Calculated properties

Within r2SCAN+rVV10, Ga4CdSb4Se (R3m) (at a temperature of 300 K) is found to have a phonon thermal conductivity of 11 W/mK, an isotope-pure lattice thermal conductivity (LTC) of 11 W/mK, a polycrystalline lattice thermal conductivity (100 nm grain size) of 5.0 W/mK, a thermal diffusivity α (lattice only) of 7.8 mm²/s, a volumetric heat capacity at constant volume of 1.39 MJ/(m³ K) and a Cv-weighted anharmonic phonon linewidth as % of frequency of 0.92.
Within r2SCAN, Cs2Ni3S4 (Fmmm) (at 600 K) is found to have a phonon thermal conductivity of 1.4 W/mK, an isotope-pure lattice thermal conductivity (LTC) of 1.4 W/mK, a polycrystalline lattice thermal conductivity (100 nm grain size) of 1.3 W/mK, a thermal diffusivity α (lattice only) of 0.83 mm²/s, a volumetric heat capacity at constant volume of 1.65 MJ/(m³ K) and a Cv-weighted anharmonic phonon linewidth as % of frequency of 3.1.
BiLaO3 (R-3) (at a temperature of 300 K) was studied in r2SCAN, where its phonon thermal conductivity equals 2.2 W/mK, its isotope-pure lattice thermal conductivity (LTC) equals 2.2 W/mK, its polycrystalline lattice thermal conductivity (100 nm grain size) equals 1.8 W/mK, its thermal diffusivity α (lattice only) equals 1.0 mm²/s, its volumetric heat capacity at constant volume equals 2.08 MJ/(m³ K) and its Cv-weighted anharmonic phonon linewidth as % of frequency equals 5.9.
LiSbF6 (R-3) (at a temperature of 300 K) was studied in r2SCAN, where its phonon thermal conductivity equals 1.8 W/mK, its isotope-pure lattice thermal conductivity (LTC) equals 1.8 W/mK, its polycrystalline lattice thermal conductivity (100 nm grain size) equals 1.6 W/mK, its thermal diffusivity α (lattice only) equals 0.70 mm²/s, its volumetric heat capacity at constant volume equals 2.62 MJ/(m³ K) and its Cv-weighted anharmonic phonon linewidth as % of frequency equals 6.7.
Within r2SCAN+rVV10, Al2Te2Se (Imm2) (at a temperature of 600 K) is found to have a κL,a of 4.1 W/mK, a b-axis lattice thermal conductivity of 2.8 W/mK and a κ_lat (c axis) of 2.0 W/mK.
Within r2SCAN, BiGeSbO6 (P312) (at a temperature of 300 K) is found to have a phonon thermal conductivity of 6.3 W/mK, an isotope-pure lattice thermal conductivity (LTC) of 6.4 W/mK, a polycrystalline lattice thermal conductivity (100 nm grain size) of 4.6 W/mK, a thermal diffusivity α (lattice only) of 2.6 mm²/s, a volumetric heat capacity at constant volume of 2.43 MJ/(m³ K) and a Cv-weighted anharmonic phonon linewidth as % of frequency of 1.4.
α-Ga5Fe6 (at a temperature of 600 K) was studied in r2SCAN (remark: metallic, and in good metals electrons carry most of the heat; the lattice part leaves out scattering by electrons, so may be too high), where its phonon thermal conductivity equals 1.4 W/mK, its isotope-pure lattice thermal conductivity (LTC) equals 1.4 W/mK, its polycrystalline lattice thermal conductivity (100 nm grain size) equals 1.3 W/mK, its thermal diffusivity α (lattice only) equals 0.45 mm²/s, its volumetric heat capacity at constant volume equals 3.09 MJ/(m³ K) and its Cv-weighted anharmonic phonon linewidth as % of frequency equals 5.1.
Within r2SCAN, CdCe2O2Se2 (P4_2/nmc) (at a temperature of 600 K) is found to have a κL,a of 2.7 W/mK, a b-axis lattice thermal conductivity of 2.7 W/mK and a κ_lat (c axis) of 0.90 W/mK.